First-principles data

Compound & Space group & Case & measured & Theory & Result \\
\hline
bismuth indium molybdenum oxide (BiInMoO$_{6}$) & Pca2$_{1}$, No. 29 & - & - & r2SCAN & electronic dielectric constant 5.38; frequency of the softest optical mode at the Brillouin-zone center 43 cm^-1; maximum phonon frequency ω$_{max}$ at Γ (with NAC) 915 cm^-1; mean infrared-active phonon frequency 97 cm^-1 \\
Cu$_{2}$GeTe$_{3}$ & Imm2, No. 44 & - & - & r²SCAN, from the optical spectrum & plasma frequency of the Drude term 1.51 eV \\
sodium calcium silver antimonide (NaCa$_{2}$AgSb$_{2}$) & Pmc2$_{1}$, No. 26 & - & - & HSE06 & theoretical smallest direct gap 1.19 eV; density 4.69 g/cm^3 \\
PtI2 & C2/m & - & PtI2 (phase not stated): formation enthalpy -17.15 kJ/mol (298 K) & r²SCAN+D4 & ΔH$_{f}$ -0.14 eV per atom \\
magnesium titanium boride (Mg$_{2}$TiB$_{6}$) & P6/mmm, No. 191 & - & - & r2SCAN & total magnetic moment per atom 0.00 Bohr magnetons per atom \\
α-NaFeO2-type SrHfN$_{2}$ & - & - & - & r2SCAN & effective hole mass m$_{h}$* along the direction of largest mass 1.10 mₑ; energy separation between the highest and second-highest valence bands at the VBM k-point 0.00 eV; smallest vertical energy difference between the electron band and the next band near the CB edge 4.58 eV; smallest energy separation to the next band among states near the valence band maximum 0.00 eV \\
beryllium rhodium oxide (BeRh$_{2}$O$_{4}$) & Fd$\bar{3}$m, No. 227 & temperature: 300 & - & r2SCAN & lattice thermal conductivity along the most conductive direction at 300 K (BTE, r2SCAN) 33.95 W/m-K; lattice contribution to the thermal conductivity at 300 K (directional average, single isotope per element, r2SCAN + BTE) 33.99 W/m-K; four-phonon (4ph) share of scattering among the phonons responsible for heat transport at 300 K from the Peierls–Boltzmann equation in r2SCAN 2 %; phonon mean free path at 50% cumulative lattice thermal conductivity at 300 K (BTE, r2SCAN) 72.0 nm \\
NaTiO(PO$_{4}$) & Cc, No. 9 & - & - & HSE06 & theoretical E$_{gap}$ 4.82 eV \\